Simulation summary

crystal & symmetry & case & theory & remark & result \\
\hline
a free-standing (001) film of 6 cation layers cut from polar orthorhombic (Pca21) ZrO2 & - & polar axis c, 1×2 cell, with 2 × (OH⁻ added on the positive face and H⁺ added on the negative face), doped with 1 Ca for Zr and 1 O vacancy per 53 Å² cell, dopants in the outermost cation layer at the polarization's positive face & r2SCAN+rVV10 & not checked against measurements; the doped film is only metastable & mean bond-vector displacement upon doping in cation plane 1, counted from the positive polarization face 0.92 angstrom; mean bond-vector displacement upon doping in cation plane 2, counted from the positive polarization face 0.25 angstrom; mean bond-vector displacement upon doping in cation plane 3, counted from the positive polarization face 0.08 angstrom; mean bond-vector displacement upon doping in cation plane 4, counted from the positive polarization face 0.03 angstrom; mean bond-vector displacement upon doping in cation plane 5, counted from the positive polarization face 0.02 angstrom; mean bond-vector displacement upon doping in cation plane 6, counted from the positive polarization face 0.01 angstrom \\
freestanding WS₂ monolayer with adsorbed Si₂H₆ & - & non-dissociative adsorption, θ = 0.72 nm⁻² & HSE06-D3//r2SCAN+rVV10 & not checked against measurements & adsorption energy E_ads (negative = exothermic) -0.53 eV \\
clean (100) facet of ZrN & - & ordered monolayer of the thiol C6H6S (R-SH → RS* + ½ H2, R = phenyl), packing density 3.82 molecules/nm², 2 per supercell & optB88-vdW on rev-vdW-DF2 geometries & not checked against measurements; noisy by about 0.05 eV & bare-substrate work function 2.71 eV \\
Rh–CH₂CHCH bond cleavage in adsorbed Rh(CH₂CHCH), giving Rh* + CH₂CHCH*, on Rh(100) & - & - & harmonic transition-state theory on rev-vdW-DF2 & this method missed its lab check on barriers & log10(k_f/s⁻¹) at 200 °C 10.4; log10(k_f/s⁻¹) at 300 °C 10.8; log10(k_f/s⁻¹) at 400 °C 11.2; log10(k_rev/s⁻¹) at 300 °C, per site at unit coverages 9.7 \\
the reaction RuCl4* + Si* → RuCl3* + SiCl* on Ru/Si-terminated CsCl-type RuSi(110) precovered with 14.4 Si per nm² & - & 0.97 nm² cell & harmonic transition-state theory on r2SCAN+rVV10//rev-vdW-DF2 & the same calculation in rev-vdW-DF2 missed its lab check on clean surfaces' barriers; the surface itself rearranges; an adsorbed state may be short-lived; only an estimate, as no saddle converged & log₁₀(k_1/s⁻¹), forward step, per site with θ = 1 for each adsorbed reactant, T = 200 °C -14.6; log₁₀(k_1/s⁻¹), forward step, per site with θ = 1 for each adsorbed reactant, T = 300 °C -9.6; log₁₀(k_1/s⁻¹), forward step, per site with θ = 1 for each adsorbed reactant, T = 400 °C -6.0 \\
zircon (ZrSiO₄) & - & La_Zr–Y_Zr, charge 0, spin 1, about C1 symmetry, nucleus: Y with 8 O at 2.20 to 2.62 Å, part of the defect, 6.04 Å from the atom with the most spin & DD-PBE0 on HSE06 geometries & the defect's images may have set the spin's place & spin-up minus spin-down electron count in the atom's Voronoi cell -0.004 electrons \\
a regular Si-Si bond with added H and Cl near the interface of Si4O5N2 on Si(001) & - & 1.0 Å into the Si from interface 1 & DFT (r2SCAN) & one site in one model; the defect moves or rebonds away from this site; not checked against measurements & binding energy (positive if bound) relative to free H and Cl atoms, charge 0 before and after 4.96 eV; binding energy (positive if bound) relative to a free H atom and a free Cl atom (Fermi level at the VBM of Si) 4.96 eV; binding energy (positive if bound) relative to a free H atom and a free Cl atom (Fermi level at mid-gap of Si) 4.96 eV; binding energy (positive if bound) relative to a free H atom and a free Cl atom (Fermi level at the CBM of Si) 4.96 eV \\
breaking of the Sn-O bond in a cluster model of SnO₂, Sn(OH)₃-OSn(OH)₃, on reaction with HF₂⁻ in the aqueous phase & - & 3 additional explicit water molecules, 1 M etchant, pathway in which the metal first binds the incoming group & ωB97M-V/C-PCM//B3LYP-D4 & this method missed its lab check; the change with temperature is unreliable; the metal has fewer neighbors than in many solids, so may react far more easily than its film; the metal may hold too few waters; ωB97M-V's barriers on metals are below measured ones; forms with a further bridge, which can be much lower, were left out & log10(k_Eyring/s⁻¹) per bond at 80 °C with 1 mol/L etchant 5.3 \\
bare TiN(100) & - & ordered monolayer of the carboxylic acid C13H23F3O2 (R-COOH → RCOO* + ½ H2, R = 12,12,12-trifluorododecyl), 3.2 molecules per nm², 2 per cell & optB88-vdW on rev-vdW-DF2 geometries & not checked against measurements & monolayer formation energy per molecule from the uncoated substrate and the vapor (negative values favorable) -3.74 eV \\
gallium nitride & No. 186 & lattice Ga atom given an initial recoil energy, wurtzite, PKA bonded to 4 N, 192-atom supercell at 0 K, recoil direction [-0.73 1 -0.27 -0.28], 43° from the direction to a bonded neighbor, impact parameter 1.0 Å with the N atom 3.6 Å ahead, single trajectory at a PKA energy of 61.6 eV & HSE06 on r2SCAN geometries & not checked against measurements & highest potential energy of any trajectory frame, referenced to the ideal crystal 47.71 eV \\
hexagonal lanthanum oxide & No. 164 & point defect Cu_La, charge +2, spin 1, about C1 symmetry, nucleus: O with 5 La at 2.67 to 2.78 Å and 2 O at 2.95 to 2.98 Å, with the most spin, mean of 2 alike & r2SCAN on HSE06 geometries & a lower, rearranged state exists; in a test radical the isotropic part was over 25% off the all-electron value & ¹⁷O hyperfine coupling (A_xx + A_yy + A_zz)/3 -43.0 MHz; ¹⁷O anisotropic hfi parameter (A∥ − a)/2 -57.3 MHz \\
a shorted capacitor of polar (Pca21) Hf0.5Zr0.5O2 (001) between O-ended RuO2(100) electrodes & - & 8 cation planes thick, ordered alloy, rutile RuO2 strained to fit the film, abrupt single-domain model, polarization counted from cubic fluorite, with 1/2 O added and 1/2 H added for each outermost cation at its top interface, polarized away from the top interface, planes counted from the interface that the polarization points away from & r2SCAN+rVV10 & not checked against measurements; the film became distorted at an interface & average cation charge from Bader analysis in cation layer 7 2.66 e; average cation charge from Bader analysis in cation layer 8 2.63 e \\
CoCp(CO)2 adsorbed on bare Pd(111) & - & non-dissociative adsorption, θ = 0.95 nm⁻² & r2SCAN+rVV10 & this method missed its lab check & adsorption energy E_ads (negative = exothermic) -2.98 eV \\
gallium arsenide & No. 216 & interstitial oxygen at the 90° Shockley partial with an arsenic core, Burgers vector 1/6⟨112⟩, line along ⟨110⟩, glide plane (111), core structure: glide set, with the double-period reconstruction, one defect per 16.0 Å of line & DFT (r2SCAN) & this method missed its lab check in Si & E_b to the dislocation (q = 0, E_b > 0 attractive) 1.03 eV; E_b to the dislocation (q = -2, E_b > 0 attractive) 1.99 eV \\
gas-phase dissociation YCl2(NMe2) → YCl(NMe2) + Cl & - & - & B2GP-PLYP-D3(BJ)//ωB97X-D3(BJ) & not checked against measurements & bond dissociation energy (BDE) at 0 K 5.39 eV \\
the reaction Si2H6* → SiH3SiH2* + H* on Ni/Si-terminated NiSi(111) precovered with 1.3 iPr-amd per nm² & - & 1.54 nm² cell, iPr-amd: N,N'-diisopropylacetamidinate & harmonic transition-state theory on RPBE//rev-vdW-DF2 & the layer rearranges into a higher form than its reference, and a lower one may exist; the barrier may be far too high, as the top wasn't joined to the reactant; no saddle, as the path falls straight to the products & log10(k_rev/s⁻¹) at 300 °C, per site at unit coverages 1.1 \\
adsorbed H atom on Ir(211) in the presence of preadsorbed ethylcyclopentadienyl (2.2 nm⁻²) & - & 1.82 nm² of surface per periodic cell & r2SCAN+rVV10//rev-vdW-DF2 & the same calculation in rev-vdW-DF2 missed its lab check on clean surfaces; the clean surface's cell may differ in width & ΔΔE_ads vs. clean surface (positive = weaker binding) 0.17 eV \\
amorphous oxide with a metal composition of In:Ga:Zn = 10:1:1 & - & In atom (bonded to 5 O; to 6 O without the defect; 2.28 Å from the defect) at an O vacancy (charge +2; the missing O was bonded to 2 In and 1 Zn; nearest metals Zn at 2.2 Å, In at 2.3 Å, In at 2.9 Å, Ga at 3.0 Å and In at 3.6 Å) & DFT (r2SCAN) & such values missed their lab check, which had only other elements; a learned potential made the glass & QCC C_Q for In-115 -222 MHz; EFG tensor asymmetry 0.74 \\
amorphous oxide with a metal composition of In:Ga:Zn = 2:3:1 & - & O atom (bonded to 2 In and 1 Ga; 3.96 Å from the defect) at interstitial H (charge -1; as a hydroxyl; nearest metals Ga at 2.4 Å, Ga at 2.5 Å, In at 2.6 Å, Ga at 2.8 Å and In at 3.2 Å) & LAK on r2SCAN geometries & such values missed their lab check; a learned potential made the glass; the structure isn't a minimum in HSE06; metals trap two of the electrons, and in HSE06 such forms are almost never as stable as charge +1 & C_Q(¹⁷O) 5.16 MHz \\
subsurface interstitial O under the Ru(10-11) surface & - & 1.5 O atoms/nm², most stable site 2.15 to 4.3 Å deep & RPBE on rescaled rev-vdW-DF2 geometries & the same calculation in rev-vdW-DF2 missed its lab check on pure metals & absorption energy E_abs (O from gaseous H₂O minus H₂, negative values exothermic) 3.81 eV; energy difference ΔE with respect to O at the surface adsorption site 4.10 eV \\
amorphous oxide of In and Ga in the atomic ratio 1:2 & - & O atom (bonded to 1 In and 2 Ga; to 2 In and 2 Ga without the defect; 3.74 Å from the defect) at an O vacancy (charge 0; the missing O was bonded to 2 In and 1 Ga; nearest metals In at 1.8 Å, Ga at 1.8 Å, In at 2.5 Å, Ga at 3.6 Å and Ga at 3.6 Å) & LAK on r2SCAN geometries & such values missed their lab check; a learned potential made the glass & C_Q(¹⁷O) 3.27 MHz \\
germanium & - & In_Ge–Va_Ge, at the measured lattice, charge 0, spin 1/2, about C2h symmetry, nucleus: Ge with 3 Ge at 2.46 to 2.50 Å and 1 In at 2.87 Å, with the most spin, mean of 2 alike & DD-PBE0 on HSE06 geometries & probably depends on the cell's size; sensitive to the k-mesh; rough, as it's sensitive to the k-mesh; the isotropic part lacks core polarization & isotropic component of the germanium-73 hyperfine tensor -66.8 MHz; ⁷³Ge anisotropic hf coupling A_aniso (A∥ = A_iso + 2A_aniso) -4.91 MHz \\
HfZrO4 & Pc & Mn on Hf's site, polar orthorhombic phase, Hf and Zr in alternate (001) planes, charge +1, spin 2, about C1 symmetry, nucleus: O with 1 Mn at 1.88 Å, 1 Hf at 2.14 Å and 2 Zr at 2.15 to 2.33 Å, 1.88 Å from the atom with the most spin & r2SCAN on HSE06 geometries & a state with opposed spins is lower; the ground state is unsure & nuclear quadrupole coupling constant of ¹⁷O -3.47 MHz; spin-up minus spin-down electron count in the atom's Voronoi cell -0.008 electrons \\
a-SiO₂ (4.1 OH/nm²) & - & band of the Si-O stretch of OH bonded to Si (the 3rd highest in wavenumber of 3 such; one mode per cell) at the reacting site before the step O-H* + O-SiMe2(NMe2)* → (O)2SiMe2* + HNMe2 (earlier: SiMe2(NMe2)2 binds at O-H and loses NMe2 as HNMe2), cell covering 1.5 square nanometres & DFT-PBEsol & not checked against measurements; one small patch, and a learned potential made the glass; rough, from few k-points & absolute IR intensity A per cell (E ∥ surface, both directions summed) 370 km/mol \\
CH₃ adsorbed on the PF₃-precovered (3.0 nm⁻²), Al/Rh-terminated RhAl(110) surface & - & 1.01 nm² of surface per periodic cell & rev-vdW-DF2 & - & d_min(C–Rh), adsorbate C to surface Rh 2.27 angstrom; d_min(C–Al), adsorbate C to surface Al 2.33 angstrom; maximum C–H bond distance in the adsorbate 1.11 angstrom \\
amorphous In-Zn oxide (In:Zn = 1:2) & - & O atom (bonded to 2 In and 2 Zn; 3.14 Å from the defect) at an O vacancy (charge +2; the missing O was bonded to 2 In and 2 Zn; nearest metals In at 2.4 Å, In at 2.4 Å, Zn at 2.5 Å, Zn at 2.5 Å and Zn at 2.8 Å) & HSE06 on r2SCAN geometries & such values missed their lab check; a learned potential made the glass; includes a lasting rearrangement of the glass & C_Q(¹⁷O) 2.93 MHz \\
gaseous PdMe2 & - & name: dimethylpalladium & binary-encounter-Bethe (BEB) theory on G0W0 levels//ωB97X-D3(BJ) & not checked against measurements & peak electron-impact total ionization cross section (TICS) 14.2 Å²; electron energy at the ionization cross section maximum 73 eV \\
HfO₂/SiO₂/Si(110) & - & O vacancy (charge +1; spin moment 1 μB; 4.8 Å into the amorphous HfO2 from the SiO2/HfO2 interface nearest the channel's upper face; nearest its centre are Hf at 2.0 Å, Hf at 2.2 Å and O at 2.3 Å) in a stack & PBEsol on HSE06 geometries & atoms' shifts narrowly missed their lab check; one small model of the interface & initial-state O 1s BE shift due to the defect for the atom with the 2nd highest of 3 distinct values 2.8 Å from its center 0.20 eV; initial-state contribution to the defect-induced O 1s binding-energy shift ΔE_B of an individual atom 2.8 Å from the defect center (algebraically largest of 3 distinct shifts at that distance) 0.34 eV; mean defect-induced chemical shift of the oxygen 1s binding energy (initial state, 2 atoms at 3.0 Å from the defect centre) 0.13 eV; defect-induced O 1s BE shift in the initial-state approximation (one atom, 3.1 Å from the defect center) 0.00 eV; defect-induced O 1s BE shift in the initial-state approximation (one atom, 3.2 Å from the defect center) 0.33 eV; defect-induced Hf 4f BE shift in the initial-state approximation (one atom, 3.2 Å from the defect center) 0.07 eV \\
substitutional W_Hf defect at the (100) 180° domain wall of Pca2_1 HfO₂ & - & DW type: tetragonal pattern conserved with no polar-layer offset, charge: +2, defect position in nonpolar parent cell: (0, 0, 0), DW area per defect: 51 Å² & LDA on r2SCAN+rVV10 geometries & not checked against measurements; the fixed cell favours places midway through a step; uncorrected for its images' field, which can attract the wall & trapping energy of the defect at the domain wall, positive if attractive 0.075 eV \\
amorphous oxide of Ga and Zn in the atomic ratio 1:1 & - & O atom (bonded to 1 Ga and 3 Zn; 3.90 Å from the defect) at interstitial H (charge -1; as a hydroxyl; nearest metals Ga at 2.5 Å, Zn at 2.6 Å, Zn at 2.7 Å, Ga at 2.7 Å and Ga at 3.6 Å) & DFT (r2SCAN) & such values missed their lab check; a learned potential made the glass; metals trap two of the electrons; includes a lasting rearrangement of the glass & C_Q(¹⁷O) 1.83 MHz; EFG tensor asymmetry 0.85 \\
gaseous Te(NCO)2 & - & name: bis(isocyanato)tellurium & G0W0@ωB97X-D3(BJ)//ωB97X-D3(BJ) & not checked against measurements & electron binding energy of occupied level 8, numbered downward from the highest with degenerate levels taken together 18.3 eV; electron binding energy of occupied level 9, numbered downward from the highest with degenerate levels taken together 22.0 eV; electron binding energy of occupied level 10, numbered downward from the highest with degenerate levels taken together 29.2 eV; electron binding energy of occupied level 11, numbered downward from the highest with degenerate levels taken together 34.4 eV \\
monoclinic zirconia & No. 14 & point defect Nb_Zr, total spin moment of 1 μB in the 0 charge state and 2 μB in the -1 charge state & DD-r2SCAN + one-dimensional multiphonon theory with HSE06 coupling & from an extrapolated curve; such values missed their lab check badly, and real capture can be far faster & electron capture cross section by direct multiphonon emission at 300 K for the defect in charge state 0 2.4e-15 cm² \\